DFT results

HISS gives an As vacancy with added H near the interface of Al$_2$O$_3$ on cation-terminated In$_{0.5}$Ga$_{0.5}$As(001) (7.9 Å below interface 1 on the In$_{0.5}$Ga$_{0.5}$As side, top Al$_2$O$_3$/cation-terminated In$_{0.5}$Ga$_{0.5}$As(001) interface) (remark: one site in one model; the same calculation in HSE06 missed its lab check) a Fermi level position above the In$_{0.5}$Ga$_{0.5}$As VBM where the stable charge state changes between +2 and 0 of 0.29 eV.